| crystal | symmetry | case | method | remark | result | experimental value |
|---|---|---|---|---|---|---|
| MnVF6 | R-3 | - | MVS | - | magnetic moment 0.8 μB/atom | - |
| PbB2ZrS5O | P1, triclinic | - | r2SCAN meta-GGA | - | mean electronic relative permittivity 7.032; long-wavelength refractive index (mean over directions) 2.652 | - |
| Ge5Se4Te | I4/mmm | - | r2SCAN meta-GGA | - | formation energy -0.1 eV/atom | - |
| SnAl2Ag3Sr6 | C2, monoclinic | - | rMS-RPBEl | doubtful: it relaxed to a cell whose proportions differ from the given one's by over 8% | formation energy -0.3 eV/atom | - |
| Rb3CsAs4H4 | P1, triclinic | - | r2SCAN+D4 | - | volume 27 Å³/atom | - |
| Zn2HgMg2S5 | R3m, rhombohedral | - | PET-OMat-S (machine-learned potential) | - | volume 23 Å³/atom | - |
| CrN | P63mc, hexagonal | - | r2SCAN meta-GGA | - | lowest optical phonon at the zone centre (negative if imaginary) -120.8 cm⁻¹ | - |
| Ir6ZrHf2Sc3 | C2/m, monoclinic | - | PET-MAD-S 1.6 (machine-learned potential) | - | shear modulus (Hill average) 59.91 GPa; Young's modulus (Hill average) 160.7 GPa; highest zone-centre vibration of the computed cell 259.0 cm⁻¹; energy of mixing from ScHfIr2 and ScZrIr2 in the Cmmm structure -0.245 meV/atom; Poisson's ratio (Hill average) 0.341; longitudinal speed of sound in a polycrystal 4.212 km/s | - |
| SnGe3Si6 | R3m, rhombohedral | (0001) biaxial strain, ε = +2.4% | GFN1-xTB (tight binding) | - | energy relative to the unstrained cell 11.29 meV/atom; mean in-plane stress, positive in tension 3.068 GPa | - |
| Al3Au2Sr | P6/mmm, hexagonal | - | DFT-LDA | - | density of states within about 0.2 eV of the Fermi level 0.324 states/eV per atom | - |
| C49 ZrSi2 | - | P = 6 GPa | r2SCAN meta-GGA | - | lowest optical phonon at the zone centre (negative if imaginary) 168.8 cm⁻¹ | - |
| MgBe3S3Se | P3m1, trigonal | - | B3LYP | - | calculated smallest direct gap 4.989 eV | - |
| AlCoIrZr | F-43m, cubic | - | r2SCAN meta-GGA | - | volume 15 Å³/atom | - |
| SiGe13 | I-4m2 | - | PET-OMat-S (machine-learned potential) | - | volume 24 Å³/atom | - |
| Ti2Ge5C7 | R3m, rhombohedral | (0001) biaxial strain, ε = +1.2% | GFN1-xTB (tight binding) | - | calculated smallest direct gap 1.291 eV | - |
| Zn4STe3 | Pmm2 | - | MS0 | - | formation energy -0.5 eV/atom | - |
| ZnCsRbO2 | I4mm, tetragonal | - | GGA-PBEsol | - | elastic constant C33 60.06 GPa; elastic constant C44 7.52 GPa; Poisson's ratio (Hill average) 0.334; longitudinal speed of sound in a polycrystal 3.050 km/s; transverse speed of sound in a polycrystal 1.521 km/s; elastic Debye temperature 175.2 K | - |
| PtSr2Se | P4/mmm, tetragonal | - | r2SCAN meta-GGA | doubtful: two programs disagree under PBEsol | electron effective mass 0.21 m_e | - |
| ZnPbAs2 | I-42d | - | r2SCAN meta-GGA | - | formation energy -0.1 eV/atom | - |
| kesterite-type SnZnCu2S4 | - | - | r2SCAN meta-GGA | - | lattice constant a 5.414 Å; lattice constant c 10.82 Å; density 4.601 g/cm³; mean distance to the nearest neighbour 2.322 Å; shortest distance from Sn to its first shell of neighbours 2.439 Å; longest distance from Sn to its first shell of neighbours 2.439 Å | a = 5.434, c = 10.856 Å (single crystal, stoichiometric), density = 4.404 g/cm³ (single crystal) |
| PdNb3 | Pm-3n, cubic | - | HSE06 hybrid DFT | - | bulk modulus 203 GPa | - |
| Al3In2As2Sb3 | Imm2, orthorhombic | - | GGA-PBEsol | - | hole mass (harmonic mean over directions) 0.113 m_e; shear modulus (Hill average) 27.82 GPa; Young's modulus (Hill average) 71.34 GPa; Poisson's ratio (Hill average) 0.282; Vickers hardness (empirical estimate) 4.201 GPa | - |
| AlIn4PAs4 | R3m, rhombohedral | -2% axial strain in the [11-20] direction | GGA-PBEsol | - | energy relative to the unstrained cell 2.756 meV/atom; uniaxial stress, positive in tension -1.674 GPa | - |
| Ti3ScN4 | Cmmm, orthorhombic | - | GGA-PBEsol | - | volume 10 Å³/atom | - |
| Sn2CuNiCo | P3m1, trigonal | (11-20) biaxial strain, ε = +2% | HSE06 hybrid DFT | - | lowest optical phonon at the zone centre (negative if imaginary) 105.1 cm⁻¹ | - |
| Pd2Pt | I4/mmm, tetragonal | - | r2SCAN meta-GGA | - | elastic constant C13 191.6 GPa; elastic constant C33 251.4 GPa; elastic constant C44 64.44 GPa; Poisson's ratio (Hill average) 0.390; longitudinal speed of sound in a polycrystal 4.342 km/s; transverse speed of sound in a polycrystal 1.842 km/s | - |
| YHBr2 | P63/mmc | +1.2% biaxial strain in the (0001) plane | rVV10 | - | volume 23 Å³/atom | - |
| Rh2CaP2 | I4/mmm, tetragonal | - | WC | - | density of states within about 0.2 eV of the Fermi level 0.568 states/eV per atom | - |
| HgLiCl3 | C2/m, monoclinic | - | r2SCAN+D3(BJ) | - | formation energy -1.3 eV/atom | - |
| IrSr2H5 | I4mm, tetragonal | +2.4% axial strain in the [001] direction | DFT-LDA | without LO-TO splitting | highest zone-center phonon 1976 cm-1 | - |
| Pt2HfSi2 | I4/mmm, tetragonal | - | PET-OMat-S (machine-learned potential) | - | elastic constant C11 35.16 GPa; elastic constant C12 344.2 GPa; elastic constant C13 152.0 GPa; elastic constant C33 294.2 GPa; elastic constant C44 45.40 GPa | - |
| Au4Rb4Se2TeS | Imm2, orthorhombic | P = 6 GPa | HSE06 hybrid DFT | - | calculated smallest direct gap 3.027 eV | - |